Calculated properties

Formula & Symmetry & Case & Method & Remark & Result \\
\hline
CdBeF$_4$ & No. 65 & - & PBE+U & - & average volume per atom 11.7 Å³ per atom \\
AlIn$_2$GaN$_4$ & No. 8 & shear strain of +2.25% between the [010] and [100] directions & GFN1-xTB (tight binding) & - & elastic strain energy 0.741 meV atom⁻¹; shearing stress 0.717 GPa \\
La$_2$YAl$_3$O$_9$ & No. 123 & - & MACE-MPA-0 (machine-learned potential) & - & average volume per atom 10.8 Å³ per atom \\
CrMnO$_4$ & No. 11 & -0.8% uniaxial strain parallel to [001] & DFT-PBEsol & - & largest single-site spin moment (m$_{max}$) 2.799 μB; elastic strain energy 0.196 meV atom⁻¹; σ$_{uniaxial}$ (tensile > 0) -0.821 GPa \\
Sr$_2$AsNbO$_6$ & No. 123 & - & SevenNet-l3i5 (machine-learned potential) & - & elastic stiffness constant C$_{44}$ 51.02 GPa \\
NaBiHf$_2$O$_6$ & No. 99 & - & DFT-PBE & without LO-TO splitting & top zone-centre optical mode 789 cm^-1 \\
SnSi2C3 & Cm & +0.75% biaxial strain in the (001) plane & DFT-PBE & - & average volume per atom 12.5 Å³ per atom \\
Sn2GePb5 & P3m1 & +0.75% uniaxial strain along [0001] & DFT-PBEsol & - & strain averaged over the two transverse directions -0.272 % \\